Simulation summary

bare Ta(110), ordered monolayer of the phosphonic acid C6H6F9O3P (R-PO(OH)2 → RPO3H* + ½ H2, R = 1H,1H,2H,2H-perfluorohexyl), 2.61 molecules per nm², 1 per cell by rev-vdW-DF2 (remark: this kind of calculation missed its lab check; such tilts were far too large) => chain tilt with respect to the substrate normal 55 degrees
bare Co(0001), ordered monolayer of the carboxylic acid C12H22O2 (R-COOH → RCOO* + ½ H2, R = undec-10-enyl), 4.76 molecules per nm², 1 per cell by rev-vdW-DF2 (remark: this kind of calculation missed its lab check; such tilts were far too large) => chain tilt with respect to the substrate normal 32 degrees